First-principles data

r²SCAN+rVV10 run on dimerized Ge(100)-(2×1) with one terminal Ge-H bond per dimer atom, etch step (*Ge)2(*GeH)GeBr + HBr(g) → (*Ge)2GeBr2 + *GeH2 (HBr breaking the Ge-Ge dimer bond), 1.28 nm² cell finished: length of the new germanium–bromine bond in the reaction product = 2.38 Å, length of the new germanium–hydrogen bond in the reaction product = 1.55 Å